Computed values

hexagonal YPd2Al in P63/mmc, r2SCAN-optimized geometry
functional: HSE06 + Boltzmann transport with a constant relaxation time
remark: the same calculation in r2SCAN missed its lab check on Hall coefficients for a constant mean free path; the mean Hall coefficient's sign depends on the scattering that is assumed
low-field Hall coefficient R_0 for H ∥ a at T = 295 K: 0.107 ×10⁻¹⁰ m³/C
ordinary Hall coefficient R_0 in the low-field limit (T = 295 K, H ∥ c, negative for electrons): 0.303 ×10⁻¹⁰ m³/C
orientationally averaged weak-field ordinary Hall coefficient at 295 K: 0.172 ×10⁻¹⁰ m³/C

hexagonal BaPdAs in P-6m2
functional: PBEsol + Boltzmann transport with electron-phonon scattering
remark: the same calculation in r2SCAN missed its lab check on Hall coefficients for a constant mean free path; without dispersion, so weakly bound layers or chains may lie too far apart; so anisotropic that a polycrystal's value can lie far from the mean
low-field Hall coefficient R_0 for H ∥ a at T = 295 K: 3.52 ×10⁻¹⁰ m³/C
ordinary Hall coefficient R_0 in the low-field limit (T = 295 K, H ∥ c, negative for electrons): 5.35 ×10⁻¹⁰ m³/C
orientationally averaged weak-field ordinary Hall coefficient at 295 K: 4.13 ×10⁻¹⁰ m³/C
μ_Hall (295 K, e-ph scattering only, from direction-averaged quantities): 12 cm²/(V s)

Ba3Ge2N2 in P21/m, r2SCAN structure, axes b < a < c
functional: r2SCAN + spin-orbit coupling + Boltzmann transport with a constant mean free path
remark: the same calculation in r2SCAN missed its lab check; without dispersion, so weakly bound layers or chains may lie too far apart; a component's sign depends on the scattering that is assumed; so anisotropic that a polycrystal's value can lie far from the mean; numerically unsure, as it hardly conducts in one direction
orientationally averaged weak-field ordinary Hall coefficient at 295 K: -6.40 ×10⁻¹⁰ m³/C

CaNiN in P42/mmc, r2SCAN structure
functional: HSE06 + Boltzmann transport with a constant relaxation time
remark: the same calculation in r2SCAN missed its lab check on Hall coefficients for a constant mean free path; a component's sign depends on the scattering that is assumed; so anisotropic that a polycrystal's value can lie far from the mean; numerically unsure, as it hardly conducts in one direction
low-field Hall coefficient R_0 for H ∥ a at T = 295 K: 1.79 ×10⁻¹⁰ m³/C
ordinary Hall coefficient R_0 in the low-field limit (T = 295 K, H ∥ c, negative for electrons): 0.244 ×10⁻¹⁰ m³/C
orientationally averaged weak-field ordinary Hall coefficient at 295 K: 1.27 ×10⁻¹⁰ m³/C

Mn5Si3-type Zr5Si3, r2SCAN-optimized geometry
functional: PBEsol + Boltzmann transport with a constant mean free path
remark: the same calculation in r2SCAN missed its lab check; a component's sign depends on the scattering that is assumed
low-field Hall coefficient R_0 for H ∥ a at T = 295 K: -1.26 ×10⁻¹⁰ m³/C
ordinary Hall coefficient R_0 in the low-field limit (T = 295 K, H ∥ c, negative for electrons): 2.20 ×10⁻¹⁰ m³/C
orientationally averaged weak-field ordinary Hall coefficient at 295 K: -0.104 ×10⁻¹⁰ m³/C

CaF2-type PtGa2, r2SCAN-optimized geometry
functional: PBEsol + Boltzmann transport with a constant relaxation time
remark: the same calculation in r2SCAN missed its lab check on Hall coefficients for a constant mean free path
ordinary R_H (295 K, B → 0): 1.28 ×10⁻¹⁰ m³/C

hexagonal LiPt3B in P-62m, r2SCAN-optimized geometry
functional: r2SCAN + Boltzmann transport with a constant relaxation time
remark: this method missed its lab check on Hall coefficients for a constant mean free path; so anisotropic that a polycrystal's value can lie far from the mean
low-field Hall coefficient R_0 for H ∥ a at T = 295 K: 1.42 ×10⁻¹⁰ m³/C
ordinary Hall coefficient R_0 in the low-field limit (T = 295 K, H ∥ c, negative for electrons): -3.06 ×10⁻¹⁰ m³/C
orientationally averaged weak-field ordinary Hall coefficient at 295 K: -0.070 ×10⁻¹⁰ m³/C

anti-NiAs-type NbN, r2SCAN-optimized geometry
functional: PBEsol + Boltzmann transport with a constant relaxation time
remark: the same calculation in r2SCAN missed its lab check on Hall coefficients for a constant mean free path; a component's sign depends on the scattering that is assumed
low-field Hall coefficient R_0 for H ∥ a at T = 295 K: 2.50 ×10⁻¹⁰ m³/C
ordinary Hall coefficient R_0 in the low-field limit (T = 295 K, H ∥ c, negative for electrons): -1.05 ×10⁻¹⁰ m³/C
orientationally averaged weak-field ordinary Hall coefficient at 295 K: 1.32 ×10⁻¹⁰ m³/C

Hf2SnC MAX phase, r2SCAN-optimized geometry
functional: PBEsol + Boltzmann transport with a constant mean free path
remark: the same calculation in r2SCAN missed its lab check
low-field Hall coefficient R_0 for H ∥ a at T = 295 K: -1.37 ×10⁻¹⁰ m³/C
ordinary Hall coefficient R_0 in the low-field limit (T = 295 K, H ∥ c, negative for electrons): -1.46 ×10⁻¹⁰ m³/C
orientationally averaged weak-field ordinary Hall coefficient at 295 K: -1.40 ×10⁻¹⁰ m³/C

tetragonal BaMgGe in P4/nmm, r2SCAN-optimized geometry
functional: r2SCAN + spin-orbit coupling + Boltzmann transport with a constant relaxation time
remark: the same calculation in r2SCAN missed its lab check on Hall coefficients for a constant mean free path; its Fermi surface is small, so slight doping could change this greatly; the mean Hall coefficient's sign depends on the scattering that is assumed; so anisotropic that a polycrystal's value can lie far from the mean
low-field Hall coefficient R_0 for H ∥ a at T = 295 K: -40.9 ×10⁻¹⁰ m³/C
ordinary Hall coefficient R_0 in the low-field limit (T = 295 K, H ∥ c, negative for electrons): -25.5 ×10⁻¹⁰ m³/C
orientationally averaged weak-field ordinary Hall coefficient at 295 K: -35.8 ×10⁻¹⁰ m³/C

orthorhombic La2Zn5Sn in Cmcm, r2SCAN-optimized geometry with lattice parameters a < c < b
functional: PBEsol + Boltzmann transport with a constant relaxation time
remark: the same calculation in r2SCAN missed its lab check on Hall coefficients for a constant mean free path; the mean Hall coefficient's sign depends on the scattering that is assumed; so anisotropic that a polycrystal's value can lie far from the mean
low-field Hall coefficient R_0 for H ∥ a at T = 295 K: -3.18 ×10⁻¹⁰ m³/C
low-field Hall coefficient R_0 for H ∥ b at T = 295 K: -0.245 ×10⁻¹⁰ m³/C
ordinary Hall coefficient R_0 in the low-field limit (T = 295 K, H ∥ c, negative for electrons): 6.59 ×10⁻¹⁰ m³/C
orientationally averaged weak-field ordinary Hall coefficient at 295 K: 1.05 ×10⁻¹⁰ m³/C

orthorhombic BaPb in Cmcm, relaxed using the r2SCAN functional, c the shortest axis and b the longest
functional: PBEsol + Boltzmann transport with a constant relaxation time
remark: the same calculation in r2SCAN missed its lab check on Hall coefficients for a constant mean free path; a component's sign depends on the scattering that is assumed; so anisotropic that a polycrystal's value can lie far from the mean
low-field Hall coefficient R_0 for H ∥ a at T = 295 K: -21.2 ×10⁻¹⁰ m³/C
low-field Hall coefficient R_0 for H ∥ b at T = 295 K: -1.43 ×10⁻¹⁰ m³/C
ordinary Hall coefficient R_0 in the low-field limit (T = 295 K, H ∥ c, negative for electrons): -20.4 ×10⁻¹⁰ m³/C
orientationally averaged weak-field ordinary Hall coefficient at 295 K: -14.4 ×10⁻¹⁰ m³/C

cubic Ca3Ir4Ge4 in I-43m, r2SCAN-optimized geometry
functional: HSE06 + Boltzmann transport with a constant relaxation time
remark: the same calculation in r2SCAN missed its lab check on Hall coefficients for a constant mean free path
ordinary R_H (295 K, B → 0): -16.0 ×10⁻¹⁰ m³/C

orthorhombic Mo3CoB3 in Cmcm, structure optimized with r2SCAN, axes chosen so that c > b > a
functional: LAK + Boltzmann transport with a constant mean free path
remark: the same calculation in r2SCAN missed its lab check; a component's sign depends on the scattering that is assumed
low-field Hall coefficient R_0 for H ∥ a at T = 295 K: 0.931 ×10⁻¹⁰ m³/C
low-field Hall coefficient R_0 for H ∥ b at T = 295 K: -0.117 ×10⁻¹⁰ m³/C
ordinary Hall coefficient R_0 in the low-field limit (T = 295 K, H ∥ c, negative for electrons): -3.07 ×10⁻¹⁰ m³/C
orientationally averaged weak-field ordinary Hall coefficient at 295 K: -0.751 ×10⁻¹⁰ m³/C

pyrite-type RhTe2, r2SCAN-optimized geometry
functional: HSE06 + Boltzmann transport with a constant mean free path
remark: the same calculation in r2SCAN missed its lab check
ordinary R_H (295 K, B → 0): -1.74 ×10⁻¹⁰ m³/C

orthorhombic RhBi3 in Pnma, structure optimized with r2SCAN, axes chosen so that c > a > b
functional: PBEsol + Boltzmann transport with a constant mean free path
remark: the same calculation in r2SCAN missed its lab check; without dispersion, so weakly bound layers or chains may lie too far apart; the mean Hall coefficient's sign depends on the scattering that is assumed; so anisotropic that a polycrystal's value can lie far from the mean
low-field Hall coefficient R_0 for H ∥ a at T = 295 K: 1.36 ×10⁻¹⁰ m³/C
low-field Hall coefficient R_0 for H ∥ b at T = 295 K: 1.48 ×10⁻¹⁰ m³/C
ordinary Hall coefficient R_0 in the low-field limit (T = 295 K, H ∥ c, negative for electrons): 4.78 ×10⁻¹⁰ m³/C
orientationally averaged weak-field ordinary Hall coefficient at 295 K: 2.54 ×10⁻¹⁰ m³/C

Heusler CuAuZn2 in Fm-3m, r2SCAN structure
functional: PBEsol + Boltzmann transport with a constant mean free path
remark: the same calculation in r2SCAN missed its lab check; the lattice has imaginary phonons at 295 K in one or more functionals
ordinary R_H (295 K, B → 0): 0.486 ×10⁻¹⁰ m³/C

rhombohedral ZrTi2Ni9 in R-3m, r2SCAN-optimized geometry
functional: r2SCAN + Boltzmann transport with a constant relaxation time
remark: this method missed its lab check on Hall coefficients for a constant mean free path; the mean Hall coefficient's sign depends on the scattering that is assumed; so anisotropic that a polycrystal's value can lie far from the mean
low-field Hall coefficient R_0 for H ∥ a at T = 295 K: 0.066 ×10⁻¹⁰ m³/C
ordinary Hall coefficient R_0 in the low-field limit (T = 295 K, H ∥ c, negative for electrons): 49.8 ×10⁻¹⁰ m³/C
orientationally averaged weak-field ordinary Hall coefficient at 295 K: 16.6 ×10⁻¹⁰ m³/C

tetragonal La3Ta2N6 in I4/mmm, r2SCAN-optimized geometry
functional: r2SCAN + spin-orbit coupling + Boltzmann transport with a constant relaxation time
remark: the same calculation in r2SCAN missed its lab check on Hall coefficients for a constant mean free path; so anisotropic that a polycrystal's value can lie far from the mean; numerically unsure, as it hardly conducts in one direction
low-field Hall coefficient R_0 for H ∥ a at T = 295 K: -11.5 ×10⁻¹⁰ m³/C
ordinary Hall coefficient R_0 in the low-field limit (T = 295 K, H ∥ c, negative for electrons): -13.1 ×10⁻¹⁰ m³/C
orientationally averaged weak-field ordinary Hall coefficient at 295 K: -12.0 ×10⁻¹⁰ m³/C

orthorhombic Lu2Pt in Pnma, structure optimized with r2SCAN, axes chosen so that c > a > b
functional: HSE06 + Boltzmann transport with a constant relaxation time
remark: the same calculation in r2SCAN missed its lab check on Hall coefficients for a constant mean free path; a component's sign depends on the scattering that is assumed; so anisotropic that a polycrystal's value can lie far from the mean
low-field Hall coefficient R_0 for H ∥ a at T = 295 K: -1.38 ×10⁻¹⁰ m³/C
low-field Hall coefficient R_0 for H ∥ b at T = 295 K: 5.40 ×10⁻¹⁰ m³/C
ordinary Hall coefficient R_0 in the low-field limit (T = 295 K, H ∥ c, negative for electrons): -0.053 ×10⁻¹⁰ m³/C
orientationally averaged weak-field ordinary Hall coefficient at 295 K: 1.32 ×10⁻¹⁰ m³/C

hexagonal LiCaPb in P-6m2, r2SCAN-optimized geometry
functional: LAK + Boltzmann transport with a constant mean free path
remark: the same calculation in r2SCAN missed its lab check
low-field Hall coefficient R_0 for H ∥ a at T = 295 K: 14.8 ×10⁻¹⁰ m³/C
ordinary Hall coefficient R_0 in the low-field limit (T = 295 K, H ∥ c, negative for electrons): 15.6 ×10⁻¹⁰ m³/C
orientationally averaged weak-field ordinary Hall coefficient at 295 K: 15.1 ×10⁻¹⁰ m³/C

tetragonal SrCu2Si2 in I4/mmm, r2SCAN-optimized geometry
functional: HSE06 + Boltzmann transport with a constant relaxation time
remark: the same calculation in r2SCAN missed its lab check on Hall coefficients for a constant mean free path
low-field Hall coefficient R_0 for H ∥ a at T = 295 K: 0.537 ×10⁻¹⁰ m³/C
ordinary Hall coefficient R_0 in the low-field limit (T = 295 K, H ∥ c, negative for electrons): -0.012 ×10⁻¹⁰ m³/C
orientationally averaged weak-field ordinary Hall coefficient at 295 K: 0.354 ×10⁻¹⁰ m³/C

hexagonal Zr3O in P6322, r2SCAN-optimized geometry
functional: PBEsol + Boltzmann transport with a constant relaxation time
remark: the same calculation in r2SCAN missed its lab check on Hall coefficients for a constant mean free path; a component's sign depends on the scattering that is assumed; so anisotropic that a polycrystal's value can lie far from the mean
low-field Hall coefficient R_0 for H ∥ a at T = 295 K: 0.296 ×10⁻¹⁰ m³/C
ordinary Hall coefficient R_0 in the low-field limit (T = 295 K, H ∥ c, negative for electrons): 10.9 ×10⁻¹⁰ m³/C
orientationally averaged weak-field ordinary Hall coefficient at 295 K: 3.84 ×10⁻¹⁰ m³/C

orthorhombic SrIr2B2 in Fddd, structure optimized with r2SCAN, axes chosen so that c > b > a
functional: r2SCAN + Boltzmann transport with a constant relaxation time
remark: this method missed its lab check on Hall coefficients for a constant mean free path; the mean Hall coefficient's sign depends on the scattering that is assumed; so anisotropic that a polycrystal's value can lie far from the mean
low-field Hall coefficient R_0 for H ∥ a at T = 295 K: 14.8 ×10⁻¹⁰ m³/C
low-field Hall coefficient R_0 for H ∥ b at T = 295 K: -0.918 ×10⁻¹⁰ m³/C
ordinary Hall coefficient R_0 in the low-field limit (T = 295 K, H ∥ c, negative for electrons): -15.6 ×10⁻¹⁰ m³/C
orientationally averaged weak-field ordinary Hall coefficient at 295 K: -0.580 ×10⁻¹⁰ m³/C

Heusler Cu2TiIn in Fm-3m
functional: RPBE + Boltzmann transport with electron-phonon scattering
remark: the same calculation in r2SCAN missed its lab check on Hall coefficients for a constant mean free path
ordinary R_H (295 K, B → 0): -2.59 ×10⁻¹⁰ m³/C
lattice-scattering-limited Hall mobility at 295 K: 12 cm²/(V s)

Mo2As3 in C2/m, r2SCAN structure, axes b < c < a
functional: LAK + Boltzmann transport with a constant relaxation time
remark: the same calculation in r2SCAN missed its lab check on Hall coefficients for a constant mean free path; a component's sign depends on the scattering that is assumed; so anisotropic that a polycrystal's value can lie far from the mean
orientationally averaged weak-field ordinary Hall coefficient at 295 K: 8.21 ×10⁻¹⁰ m³/C

orthorhombic LuAu3 in Pmmn, r2SCAN-optimized geometry with lattice parameters a < c < b
functional: LAK + Boltzmann transport with a constant relaxation time
remark: the same calculation in r2SCAN missed its lab check on Hall coefficients for a constant mean free path; the mean Hall coefficient's sign depends on the scattering that is assumed
low-field Hall coefficient R_0 for H ∥ a at T = 295 K: -2.69 ×10⁻¹⁰ m³/C
low-field Hall coefficient R_0 for H ∥ b at T = 295 K: -2.80 ×10⁻¹⁰ m³/C
ordinary Hall coefficient R_0 in the low-field limit (T = 295 K, H ∥ c, negative for electrons): 0.499 ×10⁻¹⁰ m³/C
orientationally averaged weak-field ordinary Hall coefficient at 295 K: -1.66 ×10⁻¹⁰ m³/C

V2GeC in P63/mmc, r2SCAN structure
functional: HSE06 + Boltzmann transport with a constant relaxation time
remark: the same calculation in r2SCAN missed its lab check on Hall coefficients for a constant mean free path; the mean Hall coefficient's sign depends on the scattering that is assumed
low-field Hall coefficient R_0 for H ∥ a at T = 295 K: 0.110 ×10⁻¹⁰ m³/C
ordinary Hall coefficient R_0 in the low-field limit (T = 295 K, H ∥ c, negative for electrons): -0.629 ×10⁻¹⁰ m³/C
orientationally averaged weak-field ordinary Hall coefficient at 295 K: -0.136 ×10⁻¹⁰ m³/C

tetragonal BaPd2As2 in I4/mmm, r2SCAN-optimized geometry
functional: LAK + Boltzmann transport with a constant relaxation time
remark: the same calculation in r2SCAN missed its lab check on Hall coefficients for a constant mean free path; a component's sign depends on the scattering that is assumed; so anisotropic that a polycrystal's value can lie far from the mean
low-field Hall coefficient R_0 for H ∥ a at T = 295 K: 0.934 ×10⁻¹⁰ m³/C
ordinary Hall coefficient R_0 in the low-field limit (T = 295 K, H ∥ c, negative for electrons): 1.39 ×10⁻¹⁰ m³/C
orientationally averaged weak-field ordinary Hall coefficient at 295 K: 1.09 ×10⁻¹⁰ m³/C

Sc4Ir7Si6 in Im-3m, r2SCAN structure
functional: LAK + Boltzmann transport with a constant mean free path
remark: the same calculation in r2SCAN missed its lab check; the mean Hall coefficient's sign depends on the scattering that is assumed
ordinary R_H (295 K, B → 0): -0.038 ×10⁻¹⁰ m³/C

LaPd2Al2 in P4/nmm, r2SCAN structure
functional: HSE06 + Boltzmann transport with a constant mean free path
remark: the same calculation in r2SCAN missed its lab check; the mean Hall coefficient's sign depends on the scattering that is assumed; so anisotropic that a polycrystal's value can lie far from the mean
low-field Hall coefficient R_0 for H ∥ a at T = 295 K: -0.875 ×10⁻¹⁰ m³/C
ordinary Hall coefficient R_0 in the low-field limit (T = 295 K, H ∥ c, negative for electrons): 0.756 ×10⁻¹⁰ m³/C
orientationally averaged weak-field ordinary Hall coefficient at 295 K: -0.332 ×10⁻¹⁰ m³/C

rock-salt HfN in Fm-3m, r2SCAN structure
functional: PBEsol + Boltzmann transport with a constant relaxation time
remark: the same calculation in r2SCAN missed its lab check on Hall coefficients for a constant mean free path
ordinary R_H (295 K, B → 0): -1.21 ×10⁻¹⁰ m³/C